Computed values

crystal	symmetry	theory	energy of mixing from ZnGa2O4 and MgGa2O4 in the Fd-3m structure [meV/atom]
ordered Mg₀.₅Zn₀.₅Ga₂O₄	F4̄3m, #216	r²SCAN	-1.357